Crystal; Space group; System; Method; Theoretical highest occupied to lowest unoccupied eigenvalue gap [eV]
ordered In0.4Ga0.6Sb; Cm; Ge dopant on an In site (site 2 of 2), 1 out of 6; r²SCAN; 0.000